Calculated properties

r2SCAN-D4//ωB97X-D3(BJ) run on gaseous SiH3F, name: fluorosilane (remark: not checked against measurements) finished: AIE (cation is a loosely bound fragment complex) = 10.95 eV
optB88-vdW//rev-vdW-DF2 run on SiH3CH3* → CH3* + SiH3* step on the Si-terminated ZrSi2(021) slab (bulk axes ordered c < a < b) (remark: not checked against measurements) finished: reaction energy at infinite separation of the adsorbed species = -1.18 eV
HSE06 on r2SCAN geometries run on amorphous Ga2O3, Ga atom (neighbours O at 1.91, 1.92, 1.94, 2.04 and 2.10 Å; nearest metal Ga at 2.98 Å; 4.47 Å from the defect) at an O vacancy (charge +1; the missing O was bonded to 3 Ga; nearest metals Ga at 1.7 Å, Ga at 2.0 Å, Ga at 2.8 Å, Ga at 3.1 Å and Ga at 3.4 Å) (remark: not checked against measurements; a learned potential made the glass; it may ionize in a larger cell; this method's Ga and In couplings were 30 to 70% too small in two measured radicals; the isotropic part lacks core polarization; this form is never the stable one in HSE06) finished: Fermi contact term of the ⁶⁹Ga nucleus = 459 MHz, ⁶⁹Ga hyperfine tensor principal component with the smallest absolute value = 450 MHz, intermediate-magnitude principal value of the ⁶⁹Ga hyperfine tensor = 450 MHz, principal value of A(⁶⁹Ga) with the largest magnitude = 479 MHz
RPBE run on grain boundary self-diffusion along the (20-21)[1-210] symmetric tilt boundary in hcp Ru (remark: the same calculation in r2SCAN missed its lab check) finished: Ru vacancy formation energy = 1.74 eV, ruthenium self-interstitial formation energy = 4.35 eV
LAK on r2SCAN geometries run on amorphous InGaZnO4 of low density (4.75 g/cm³), Ga atom (bonded to 4 O; 3.61 Å from the defect) at interstitial H (charge -1; as H on metal; nearest metals In at 1.8 Å, Ga at 2.8 Å, In at 3.1 Å, In at 3.1 Å and Zn at 3.2 Å) (remark: such values missed their lab check; a learned potential made the glass; usually not the lowest form at this charge) finished: ⁷¹Ga quadrupolar coupling constant C_Q = 4.4 MHz
rev-vdW-DF2 run on the transition state for diffusion of O into the Nb(110) surface, 1.6 O atoms/nm², between its most stable site up to 2.15 Å deep and that 2.15 to 4.3 Å deep finished: lower transverse-mode frequency of oxygen in the rigid-lattice approximation = 507 cm^-1, higher frequency of the two O modes orthogonal to the reaction coordinate in a rigid host = 534 cm^-1
harmonic transition-state theory on RPBE//rev-vdW-DF2 run on the reaction Ru(CO)4* → Ru(CO)3* + CO* on Ru/Si-terminated CsCl-type RuSi(110) (remark: an earlier saddle may be higher; it probably has a faster way to split; no saddle was found on the path) finished: 200 °C forward rate constant, log10(k/s⁻¹) = 10.2, 300 °C forward rate constant, log10(k/s⁻¹) = 10.8, 400 °C forward rate constant, log10(k/s⁻¹) = 11.2, log10 kb (s⁻¹ per site, unit coverages) at 300 °C = 7.1, log10 of the reaction probability per gas-surface collision at 300 °C = 0.0
a collision-limit estimate on r2SCAN-D4//PBE0-D3(BJ) with Lindemann falloff run on the gas-phase reaction NbCl3 → NbCl2 + Cl (remark: not checked against measurements) finished: log10 of the upper limit to the rate constant in s⁻¹ at 300 °C in 100 Pa of N2 = -24.9
r2SCAN+rVV10 run on single H2S molecule on a pristine freestanding hexagonal SiO2 bilayer, TS geometry for crossing the membrane finished: distance between the center of mass and the sheet midplane = 2.18 Å, angle between the line from the molecule's S to the mean of its H and the normal that points away from the sheet = 99 degrees, Bader charge of the molecule = 0.04 e, min. r(H_mol···O_sheet) = 2.07 Å, min. r(H_mol···Si_sheet) = 2.62 Å, min. r(S_mol···Si_sheet) = 3.03 Å
r2SCAN+rVV10 run on amorphous-phase MgAl2O4, reaction Mg-O + H2O → Mg-OH + H-O of one molecule with one Mg-O bond, at one 2.27 Å bond chosen for a low-lying TS, where the attacked Mg has 5 O neighbors and the leaving O has 2 Al and 2 Mg, at 86°, 89° and 127° to the bond (remark: this method missed its lab check on reaction energies; a learned potential made the glass; other bonds change too; the search is unsure in glasses with a metal) finished: reaction energy relative to the gas-phase molecule and the pristine glass (negative = exothermic) = -0.52 eV
PBE0-D3(BJ)//ωB97X-D3(BJ) run on the gas-phase dissociative ionization e⁻ + Si(OH)2(OEt) → Si(OH)(OEt) + OH⁺ + 2 e⁻ (remark: not checked against measurements) finished: thermochemical threshold at 0 K = 16.38 eV
HSE06 hybrid DFT run on monoclinic HfO2 [P21/c], P on O's site, on the O site with 4 Hf neighbours at a mean 2.20 Å, net spin 0 μB at charge +3 and 1 μB at charge +2, in a metastable form at charge +2 (remark: it has rearranged away from the named sites; one charge is never the lowest (negative U); the carrier changes its orbital on the way; from an extrapolated curve; such barriers missed their lab check, and real ones can be far lower) finished: classical activation energy for electron capture at charge +3, from the CC diagram = 0.01 eV
r2SCAN meta-GGA run on wurtzite GaN with Gd on 4.17% of the cation sites, stress-free, one quasi-random Ga46Gd2N48 cell, single domain (remark: the same calculation in r2SCAN+rVV10 missed its lab check) finished: d33 = 3.1 pm/V, d31 = -1.6 pm/V, d15 = -3.3 pm/V, effective thin-film piezoelectric constant d33,f, clamped in plane, along c = 2.22 pm/V
LAK on r2SCAN geometries run on Fd-3m diamond containing 1.4×10²¹ cm⁻³ of substitutional N (0.781% of all C sites), neutral dopants in a periodic supercell, lattice constants fixed at the undoped r2SCAN values, 3m site symmetry, without SOC (remark: not checked against measurements) finished: doping-induced shift of the lowest level of the split valence band edge (minority spin) = -0.046 eV, spectral weight of the lowest-energy component of the split valence band maximum in the minority-spin channel = 66 %, doping-induced shift of the second-lowest level of the split valence band edge (minority spin) = 0.109 eV, share of the valence-band-edge spectral weight in its second-lowest split component (minority spin) = 31 %
rev-vdW-DF2 run on CH3CH(CH2)NCHCNC(CH2)CH2 adsorbed on the Ni (111) facet finished: closest C(ads)–Ni(surf) contact = 1.90 Å, closest N(ads)–Ni(surf) contact = 1.92 Å, longest carbon-carbon bond length in the adsorbate = 1.54 Å, largest C-N bond length inside the adsorbate = 1.49 Å
harmonic transition-state theory on rev-vdW-DF2 run on elementary step HCHO* + * → HCO* + H* on Ir(211) (remark: this method missed its lab check on barriers) finished: 200 °C forward rate constant, log10(k/s⁻¹) = 12.1, 300 °C forward rate constant, log10(k/s⁻¹) = 12.3, 400 °C forward rate constant, log10(k/s⁻¹) = 12.4, log10 kb (s⁻¹ per site, unit coverages) at 300 °C = 5.4, log10 of the reaction probability per gas-surface collision at 300 °C = 0.0
r2SCAN + Kubo-Greenwood on PBEsol geometries run on tungsten disilicide (WSi2) [I4/mmm, no. 139], B randomly substituted for Si, concentration 5% on the silicon sublattice, 3.2 per 100 sites overall, frozen ions, orientationally averaged (remark: not checked against measurements; the extrapolation to zero broadening is over 20% unsure; the host has few or slow carriers, so it may be off severalfold) finished: residual resistivity ρ0 = 9.3 micro-ohm cm, specific residual resistivity of the defects ρ0/c = 2.9 μΩ cm per % of sites
DFT (PBEsol) run on Zr-doped o-HfO2 (Pca2₁) at 25% of the cation sites, with the dopants layered in successive adjacent cation planes perpendicular to b, variable-cell relaxation to zero stress, Hf24Zr8O64 supercell (remark: not checked against measurements) finished: one third of the trace of the optical dielectric tensor = 5.23
r2SCAN+rVV10 run on H-passivated Ge(111), reaction AsH3(g) + H* → AsH2* + H2(g) (exchange with a surface group; the two bonds swap partners) at a surface Ge atom, 1.25 nm² slab cell finished: ZPE contribution to the surface reaction barrier Ea, referenced to the adsorbed reactant = -0.06 eV, ZPE(TS) − ZPE(separated reactants) = -0.03 eV, zero-point energy correction to the adsorption energy before reaction = 0.03 eV, change in zero-point energy from the separated reactants to the separated products = -0.09 eV
rev-vdW-DF2 run on dissociation of adsorbed MoO2(NH2)Br into adsorbed MoO2(NH2) and Br on Mo/N-terminated β-Mo2N(001) finished: stretched Mo-Br bond length in the TS geometry (bond breaking) = 3.44 Å, absolute value of the transition-state imaginary frequency, frozen slab = 47 cm^-1, transition-state net Bader charge of the adsorbate = -1.49 e, zero-point energy correction to the forward activation energy = -0.01 eV
ωB97M-V/C-PCM//B3LYP-D4 run on aqueous cleavage of the Si-H bond of Si(SiH3)(CH3)(OH)-H (a cluster model of silicon with carbon) by HF, associative pathway, 3 additional explicit waters, etchant concentration 1 mol/L (remark: this method missed its lab check; in ωB97M-V/SMD it lies below a neighboring minimum, so is no barrier from that side) finished: ΔG(separated reactants → TS1) for Si-F formation with 2 H transfers at 25 °C = 75.0 kJ/mol
HSE06 hybrid DFT run on O vacancy holding one H in amorphous Ga-Zn oxide (Ga:Zn = 2:1), mean over 8 sites with 3 Ga around the site, Fermi level at the conduction band minimum, against ½O2 and ½H2 (remark: a learned potential made the glass; not checked against measurements; some of its traps are shallow in r2SCAN, and may ionise in a larger cell) finished: formation energy of the defect in the -1 charge state = 4.37 eV
ωB97M-V/SMD//B3LYP-D4 with no outer waters and a literature proton hydration energy run on dissociation of [CoF4(H2O)2]⁻ into [CoF4(OH)(H2O)]²⁻ and H⁺ in water (remark: this method missed its lab check; the method's mean absolute error on like measurements is 4.1 log units) finished: pK_a at 25 °C = 10.3, standard reaction Gibbs energy at 25 °C = 59.0 kJ/mol
r2SCAN+rVV10 run on bare Al0.25Ga0.75N(10-10) surface, reaction NH3(g) → NH2* + H* (dissociative adsorption; NH2 goes to the Ga atom and H to the N atom) at two bonded surface atoms (bare Ga and bare N), 1.29 nm² slab cell (remark: one random arrangement of the alloy; the adsorbed state is at another site) finished: ZPE contribution to the surface reaction barrier Ea, referenced to the adsorbed reactant = -0.15 eV, zero-point energy correction to the adsorption energy before reaction = 0.12 eV
transition-state theory on optB88-vdW//r2SCAN+rVV10 run on bare Cu(111) surface, MoF6 adsorbed, lateral cell area: 0.88 nm² (remark: not checked against measurements) finished: Arrhenius desorption activation energy of the intact molecule at 250 °C = 0.95 eV, common logarithm of k_des in s⁻¹ for the molecularly adsorbed species leaving intact at 150 °C = 4.1, common logarithm of k_des in s⁻¹ for the molecularly adsorbed species leaving intact at 250 °C = 6.3, common logarithm of k_des in s⁻¹ for the molecularly adsorbed species leaving intact at 350 °C = 7.7, common logarithm of k_des in s⁻¹ for the molecularly adsorbed species leaving intact at 450 °C = 8.7
ωB97M-V/SMD//B3LYP-D4 with no outer waters and a literature proton hydration energy run on the aqueous equilibrium [Hf(C2H5NO2)(OH)4(H2O)] ⇌ [Hf(C2H4NO2)(OH)4]⁻ + H2O + H⁺, ligand, in any protonation state: glycinate (remark: this method missed its lab check; the method's mean absolute error on like measurements is 4.1 log units) finished: pK_a at 25 °C = 2.8, standard reaction Gibbs energy at 25 °C = 15.7 kJ/mol
r2SCAN+rVV10 run on a 6-atom Rh cluster on monolayer MoS2, lowest heaped or upright form finished: minimum intra-cluster Rh-Rh bond length = 2.36 Å, shortest distance to a surface S atom = 2.17 Å, qB(cluster) = 0.69 e, Hirshfeld-partitioned net spin moment on the supported cluster = 5.3 Bohr magnetons, adhesion energy relative to the free cluster frozen in its supported geometry (positive = bound) = 8.18 eV
r2SCAN + T-matrix and Boltzmann transport run on C [Fd-3m], O on C's site, charge -1, 1 unpaired electron, no free-carrier scattering, 1e20 defects/cm³ (remark: this method missed its lab check on dopants that give free carriers; leaves out scattering by the defect's spin or reorientation; rough, as its spin state depends on the k-points) finished: loss of lattice thermal conductivity (LTC) at 300 K = 70 %, 300 K thermal resistivity rise due to defects = 1.0 m K/kW
HSE06 on r2SCAN geometries run on amorphous In-Ga-Zn oxide (In:Ga:Zn = 2:3:1), In atom (bonded to 5 O; to 6 O without the defect; 2.64 Å from the defect) at an O vacancy holding one H (charge +1; as H on metal; the missing O was bonded to 1 In, 2 Ga and 1 Zn; nearest metals Ga at 2.0 Å, Ga at 2.2 Å, Zn at 2.2 Å, In at 2.6 Å and Ga at 2.9 Å) (remark: such values missed their lab check, which had only other elements; a learned potential made the glass; includes a lasting rearrangement of the glass) finished: ¹¹⁵In quadrupolar coupling constant C_Q = -174 MHz
r2SCAN+rVV10 run on a shorted capacitor of wurtzite AlN (0001) between N-ended WN(0001) electrodes, 8 cation planes thick, NiAs-type WN strained to fit the film, abrupt single-domain model (remark: not checked against measurements; an electrode reconstructed) finished: P⊥ (E = 0, mid-film structure, vs. layered hexagonal) = 135.2 μC/cm², out-of-plane strain at the film center relative to bulk with the same in-plane lattice parameters = 0.0 %
ωB97M-V//ωB97X-D3(BJ) run on gas-phase dissociation MoCl4(NEt2)⁻ → MoCl3(NEt2) + Cl⁻ (remark: not checked against measurements) finished: fragmentation energy at 0 K = 2.34 eV
ωB97X-D3(BJ) run on the gas-phase ligand exchange SiH3N(CH3)2 + Al(N(CH3)2)3 → SiH2(N(CH3)2)2 + AlH(N(CH3)2)2 finished: distance between the Si and H atoms of the reacting bond in the first reactant = 1.49 Å, first-reactant Mayer bond order for the Si–H bond that undergoes reaction = 0.95, Hirshfeld partial charge on the Si atom of the first reactant = 0.34 e, reacting Al-N bond distance in reactant 2 = 1.78 Å, Al–N Mayer bond order in the second reactant (reacting bond) = 1.11, Hirshfeld charge at the Al center of the second reactant = 0.58 e